First-principles data

According to r²SCAN, Ca2GaGe3Pt4 [P-4m2] (remark: elastically unstable) has an elastic stiffness C11 of 151 GPa, an elastic stiffness C12 of 75.9 GPa, an elastic stiffness C13 of 116 GPa, an elastic stiffness C33 of 185 GPa, an elastic stiffness C44 of 41.5 GPa and an elastic stiffness C66 of -11.1 GPa. According to r²SCAN, AsC2Cr4Ga [P-6m2] has a Cr–C nearest-neighbor distance of 2.02 Å, a Cr–As nearest-neighbor distance of 2.54 Å and a Cr–Ga nearest-neighbor distance of 2.71 Å. According to r2SCAN+rVV10, S2Te2Y3 [C2/m] has a mean Bader basin volume V_Bader of Y of 15.6 Å3, a mean Bader basin volume V_Bader of Te of 43.1 Å3 and a mean Bader basin volume V_Bader of S of 30.1 Å3. At the HSE level, F5KLiTm [P21/c] (remark: 4f levels left out) shows a calculated bandgap of 9.57 eV. According to r2SCAN+SOC, CoAlO3 [R-3] has a valence-band spin-splitting energy of 0.00 meV, a VB spin-splitting coefficient α of 0.00 eV Å, a spin splitting of the conduction band of 0.00 meV and a spin-splitting parameter α of the conduction band of 0.00 eV Å. At the r2SCAN+rVV10 level, CeCl5K [C2/c] shows a Ce–Cl nearest-neighbor distance of 2.56 Å and a K–Cl nearest-neighbor distance of 3.13 Å. According to r2SCAN+rVV10 shifted to the HSE06 gap, SrB2O(OH)6·2H2O [P-1] has a long-wavelength limit of the optical refractive index n∞ of 1.53, an optical dielectric constant of 2.34, an optical constant n at 589 nm of 1.54, a zero-frequency electronic birefringence Δn(0) of 0.021, a Δn(589 nm) of 0.021 and a V-number of 89. At the r²SCAN level, O6ScTa2 [P321] shows an average partial charge on scandium by Bader partitioning of 2.06 e, an average partial charge on tantalum by Bader partitioning of 2.87 e and an average partial charge on oxygen by Bader partitioning of -1.30 e. According to r2SCAN+rVV10, Ca2Cl6Hg [C2/m] has a CBM effective mass of 0.62 m_0. At the HSE level, Rb3K5H8 [R-3m] shows a calculated bandgap of 3.99 eV. According to r2SCAN+rVV10, C10H8Br2Cl2CuN2 [P21/c] has a formation energy per atom of -0.10 eV per atom. At the r²SCAN level, Al2F9Sc [P-3m1] shows a modulus of the aluminum nuclear quadrupole coupling e²Qq/h of 0.485 MHz and a highest Al NQR frequency of 0.145 MHz. At the r²SCAN level, Ir2LaMg5 [Immm] shows a number of 5d electrons per lanthanum atom in filled states of 2.4, an occupied La 5d band center relative to the Fermi level of -2.23 eV, a number of 4f electrons per lanthanum atom in filled states of 0.2, an occupied La 4f band center relative to the Fermi level of -1.63 eV, a number of 5d electrons per iridium atom in filled states of 8.7 and an occupied Ir 5d band center relative to the Fermi level of -2.34 eV. At the r²SCAN level, Pd16Se7 [I-43m] shows a density of states at the Fermi energy of 0.69 per eV per atom. At the r2SCAN+rVV10 level, CsSrVSe4 [P21/m] shows an average partial charge on cesium by Bader partitioning of 0.82 e, an average partial charge on strontium by Bader partitioning of 1.53 e, an average partial charge on vanadium by Bader partitioning of 1.42 e and an average partial charge on selenium by Bader partitioning of -0.94 e. According to r2SCAN+rVV10, Br5Cs3Mg [I4/mcm] has an electron DOS mass mde of 0.36 m_0, an effective density of states at the conduction band edge at 300 K of 5.3e+18 cm^-3, a gap to the next-higher conduction band of 1.32 eV, a hole effective mass of 4.4 m_0, a valence-band density-of-states effective mass of 11 m_0 and an effective DOS Nv (T = 300 K) of 9.4e+20 cm^-3.